Calculated properties

HSE06 run on ScAlO₃ perovskite (#62), barium substitutional on scandium (Ba_Sc), 1 out of 8 finished: a = 5.252 Å, lattice parameter b = 7.287 Å, cell parameter along the c axis = 5.018 Å, average distance from the dopant site to its 8 nearest neighbors = 2.526 Å, relative variation of the volume per atom = 3.811 %
PBEsol run on Ta₃Pt₄(110) surface (#139), 11.9 Å thick film finished: γ_surf = 2.08 J m-2
HSE06 run on HgZnSeTe (Pmn21), (010) surface, 8.7 Å film finished: theoretical direct band gap = 1.691 eV
PBEsol run on Mg₃Hf₂TaN₆(100) surface (#12), 13.3 Å thick film finished: density of states within about 0.2 eV of the Fermi energy = 0.141 states/eV per atom
vdW-DF-cx run on Ti₂FeIr₂PdGa₂ (#115) finished: density of states within about 0.4 eV of the Fermi energy = 0.439 states/eV per atom
PBEsol run on orthorhombic perovskite SrSnO₃ (#62), sulfur substitutional on oxygen (S_O) (5-fold site), 4.17% S-doped finished: a = 5.821 Å, lattice parameter b = 8.091 Å, cell parameter along the c axis = 5.786 Å, average distance from the dopant site to its 2 nearest neighbors = 2.353 Å, relative variation of the volume per atom = 3.004 %
HSE06 run on Pt₄SeS₃O₁₆ (#44) finished: mean S–neighbor distance (2 nearest neighbors) = 1.497 Å
r²SCAN run on BaMgO₂ (#129) finished: V/N = 15.1 A^3/atom
PET-OMAD-S+D3(BJ) (machine-learned potential) run on ordered Ga₀.₅Al₀.₅P (#12), arsenic substitutional on phosphorus (As_P) (next to 2 Al, 1 Ga and 1 P), 1 out of 16 finished: substitutional energy = 0.34 eV
B3LYP run on In₅Ga₂PSb₆ (#160), tin substitutional on indium (Sn_In) (site 4 of 5), 20% Sn-doped finished: theoretical E_gap (HOMO-LUMO) = 0.000 eV
PBEsol run on TiSi2-type RuAl₂(001) surface, 11.0 Å thick film finished: γ_surf = 2.12 J m-2
HSE06 run on LaZrGe (#139), bismuth substitutional on germanium (Bi_Ge), 1 out of 10 (remark: doubtful: it includes the strain energy of another functional's geometry) finished: substitutional energy = 0.09 eV
PBEsol run on Zr₃PtNi₂Zn₃ (#189) finished: lowest optical-branch frequency at the BZ center (negative for an imaginary mode) = 101.6 cm⁻¹
LDA run on Au₂GaSn₂(010) surface (#36), 6.5 Å thick film finished: theoretical band gap = 0.00 eV
r²SCAN run on low-pressure Mg₃BN₃, iron substitutional on magnesium (Fe_Mg) (4-fold site), 1 out of 18 finished: a = 3.529 Å, cell parameter along the c axis = 15.96 Å, average distance from the dopant site to its 4 nearest neighbors = 2.095 Å, relative variation of the volume per atom = -0.306 %
HSE06 run on Hf₂TiO₆(001) surface (#136), 14.0 Å thick film finished: IP = 5.51 eV
HSE06 run on CaMgIn(001) surface (#62), 17.5 Å thick film finished: electron work function = 3.15 eV
optB88-vdW run on NbPdGe (#189), neutral antisite niobium on the palladium sublattice (Nb_Pd), relative to the pure elements, supercell of 27 atoms (remark: doubtful: it includes the strain energy of another functional's geometry) finished: ΔEf = 0.11 eV
PBEsol+DMFT run on MnFeTi3O8 (Cm) (remark: not the ground state) finished: theoretical band gap = 1.80 eV
HSE06 run on Hf₂Nb₁₆C₁₅ (#1), dopants far apart finished: density of states within about 0.4 eV of the Fermi energy = 0.257 states/eV per atom
r²SCAN run on Sc₂S₃ (#148), zirconium substitutional on scandium (Zr_Sc) (site 1 of 3), 1 out of 12 finished: cell spin magnetic moment = 1 μB, maximum local spin moment = 0.344 μB
r²SCAN run on Mg4Sn3 (Immm), neutral Sn-on-Mg antisite (next to 7 Mg and 5 Sn), 35-atom cell finished: density of states within about 0.4 eV of the Fermi energy = 0.389 states/eV per atom
HSE06 run on Rb₂AcOsO₆ (#225) finished: theoretical band gap = 0.00 eV
r2SCAN+D3(BJ)-ATM run on Au3In3Sb (R-3), (11-20) surface, 8.3 Å film (remark: doubtful: it includes the strain energy of another functional's geometry) finished: γ_surf = 0.44 J m-2
HISS run on Hf2TaS2Se4 (P3m1), neutral Ta-on-Hf antisite (next to 3 S and 3 Se), 36-atom cell finished: density of states within about 0.4 eV of the Fermi energy = 0.285 states/eV per atom
PBEsol run on Ag₂CdGeSe₂Te₂ (#42), iodine substitutional on tellurium (I_Te), 1 out of 8 finished: theoretical E_gap (HOMO-LUMO) = 0.000 eV
WC run on Ba2Bi (I4/mmm), (100) surface, 10.4 Å film finished: theoretical band gap = 0.00 eV
PBEsol run on Rb2HOBr (P21/m), (010) surface, 8.8 Å film finished: electron affinity = 1.53 eV
PBEsol run on CsCl-type FeAl, chromium substitutional on iron (Cr_Fe), 1 out of 16 finished: density of states within about 0.4 eV of the Fermi energy = 1.116 states/eV per atom, near-EF spin polarization = -56.55 %, cell spin magnetic moment = 12.76 μB, maximum local spin moment = 2.376 μB
HSE06 run on NaAg3ZrSe4 (P-43m) finished: G_VRH = 11.06 GPa, modulus of elasticity (Hill average) = 29.42 GPa, elastic stiffness c11 = 51.05 GPa, elastic stiffness c12 = 17.78 GPa, elastic stiffness c44 = 8.37 GPa, Poisson's ratio (Voigt–Reuss–Hill average) = 0.330
r²SCAN run on L12 MnPt3 (Pm-3m), Ge substituting for Pt, 1 in 24 finished: density of states within about 0.4 eV of the Fermi energy = 0.585 states/eV per atom, near-EF spin polarization = 17.44 %, cell spin magnetic moment = 36.84 μB, maximum local spin moment = 4.175 μB
r2SCAN+SOC run on Ba2Pd4AuGe3 (P-4m2), neutral Ge vacancy (4-fold site), 30-atom cell finished: density of states within about 0.4 eV of the Fermi energy = 0.451 states/eV per atom